First-principles data

At the r2SCAN+rVV10 level, the etch step (*Si)(*SiH)2SiH + H2O(g) → (*SiH)2SiH(OH) + *SiH (H2O breaking the Si-Si back bond) on Si(110) surface with each topmost Si atom bonded to one H atom (lateral cell size: 1.25 nm²) shows a ZPE(TS) − ZPE(adsorbed reactant) of 0.03 eV, a zero-point energy correction to the TS energy with respect to the isolated reactants of 0.05 eV, a ZPE correction to the reactant adsorption energy of 0.02 eV and a ZPE correction to ΔE_rxn (product relative to separated reactants) of 0.00 eV.